GeHf2PdPtSi (Pmm2, orthorhombic) | DFT (PBE) | density ρ: 11.02 g/cc | mean nearest-neighbor separation: 2.636 Å | unit-cell parameter a: 4.318 Å | cell length b: 4.330 Å | c-axis length: 6.118 Å | average Hf-site bond length (4 nearest neighbors): 2.649 Å
Bi3SbTe6 (R-3m, rhombohedral) | PBE+D3(BJ) | density ρ: 7.600 g/cc | mean nearest-neighbor separation: 3.071 Å | unit-cell parameter a: 8.716 Å | c-axis length: 30.17 Å
cesium hexachlororuthenate(IV) (Fm-3m, cubic), +0.75% uniaxial strain along [001] | DFT (PBEsol) | density ρ: 3.739 g/cc | mean nearest-neighbor separation: 2.599 Å | shortest Cs–neighbor distance in the first coordination shell: 3.565 Å | longest Cs bond length in the first coordination shell: 3.581 Å | average lateral strain: -0.240 %
WReTe4 (tungsten rhenium telluride) (P-6m2, hexagonal) | rev-vdW-DF2 | density ρ: 9.483 g/cc | mean nearest-neighbor separation: 2.720 Å | unit-cell parameter a: 3.600 Å | c-axis length: 13.74 Å | average Re-site bond length (6 nearest neighbors): 2.692 Å
bcc titanium | DFT-LDA | density ρ: 5.032 g/cc | mean nearest-neighbor separation: 2.738 Å | unit-cell parameter a: 3.161 Å | average Ti-site bond length (8 nearest neighbors): 2.738 Å [observed: density = 4.32 g/cm³ (β, high-temperature phase, measurement temperature unclear), a = 3.307 Å (β, bcc, above 882 C)]
Ruddlesden-Popper strontium orthotitanate | DFT (r2SCAN) | density ρ: 4.985 g/cc | mean nearest-neighbor separation: 2.113 Å | unit-cell parameter a: 3.894 Å | c-axis length: 12.61 Å | average Ti-site bond length (6 nearest neighbors): 1.962 Å [observed: density = 4.7 g/cm³, a = 3.88, c = 12.6 Å (K2NiF4 type, X-ray diffraction)]
Ru-Ni-Ag-Al compound RuNiAgAl (F-43m, cubic) | DFT (PBE) | density ρ: 8.670 g/cc | mean nearest-neighbor separation: 2.636 Å | unit-cell parameter a: 6.089 Å | average Ni-site bond length (8 nearest neighbors): 2.636 Å
Mg3Cu5O8 (magnesium copper oxide) (Pm, monoclinic) | DFT (PBEsol) | density ρ: 4.736 g/cc | mean nearest-neighbor separation: 1.938 Å | unit-cell parameter a: 7.353 Å | cell length b: 3.247 Å | c-axis length: 7.622 Å | β angle of the conventional unit cell: 92.12 °
Co5MnO12 (cobalt manganese oxide) (C2/m, monoclinic) | PBE+D3(BJ) | density ρ: 4.906 g/cc | mean nearest-neighbor separation: 1.874 Å | unit-cell parameter a: 4.870 Å | cell length b: 8.436 Å | c-axis length: 9.071 Å | β angle of the conventional unit cell: 100.3 °
S2Sc2Se2Zn (Cmm2, orthorhombic) | DFT-LDA | density ρ: 3.664 g/cc | mean nearest-neighbor separation: 2.378 Å | unit-cell parameter a: 8.014 Å | cell length b: 8.078 Å | c-axis length: 5.283 Å | average Sc-site bond length (4 nearest neighbors): 2.477 Å
cubic niobium nitride | DFT (PBE) | density ρ: 8.211 g/cc | mean nearest-neighbor separation: 2.211 Å | unit-cell parameter a: 4.422 Å | shortest distance between niobium and a neighbouring atom: 2.211 Å [observed: density = 8.4 g/cm³ (NaCl type), a = 4.375 Å (B1)]
Sc3GaAl4O12 (scandium gallium aluminum oxide) (R3, rhombohedral) | DFT (PBEsol) | density ρ: 4.354 g/cc | mean nearest-neighbor separation: 1.907 Å | unit-cell parameter a: 5.025 Å | c-axis length: 26.40 Å | average Sc-site bond length (6 nearest neighbors): 2.117 Å